| Formula | Case | Method | Remark | Result |
|---|---|---|---|---|
| Si-rich a-SiN:H with 13 at.% H (Si52N56H16 model) | reaction Si-H + HF → Si-F + H2 of one molecule with one Si-H bond, at one 1.47 Å bond picked as typical, with the attacked Si bonded to 1 H and 3 N, and the leaving H to 1 Si, with the molecule beside it, before it reacts | r2SCAN+rVV10 | the glass is a bond-switching model | leaving-group distance d(Si–H_lg) at the attacked Si 1.50 Å; distance of the molecule's fluorine atom from the attacked silicon atom 3.11 Å; separation of the migrating hydrogen from the molecule-derived fluorine 0.97 Å; distance between the leaving H and the transferred H 1.28 Å |
| hydrogenated silicon nitride glass (SiN:H, H atomic fraction 20%) represented by Si44N62H26 | reaction Si-H + H2 → Si-H + H2 of one molecule with one Si-H bond, at one 1.45 Å bond picked as typical, with the attacked Si bonded to 1 H and 3 N, and the leaving H to 1 Si, with the molecule beside it, before it reacts | r2SCAN+rVV10 | the glass is a bond-switching model | leaving-group distance d(Si–H_lg) at the attacked Si 1.46 Å; Si–H attack distance (target atom to the attacking atom of the molecule) 3.39 Å; d(H_attacking–H_transferred) 0.74 Å; distance between the leaving H and the transferred H 2.46 Å |
| non-crystalline SiCN hydrogenated to 39 at.% H (cell formula Si36N22C28H54) | reaction Si-H + H2O → Si-OH + H2 of one molecule with one Si-H bond, at one 1.49 Å bond picked as typical, with the attacked Si bonded to 1 H and 3 C, and the leaving H to 1 Si, with the molecule beside it, before it reacts | r2SCAN+rVV10 | the glass is a bond-switching model | leaving-group distance d(Si–H_lg) at the attacked Si 1.50 Å; distance of the molecule's oxygen atom from the attacked silicon atom 3.71 Å; separation of the migrating hydrogen from the molecule-derived oxygen 0.97 Å; distance between the leaving H and the transferred H 1.83 Å |